First-principles data

Q: What does vdW-DF-C09 give for NiCoRuSi₆ (P3m1)?
A: The mean atomic volume is 13.7 Å³ per atom.

Task: estimate the PBE+U result for CoMn₂Eu₂Si₅ (Ibam).
Answer: formation enthalpy -0.37 eV atom⁻¹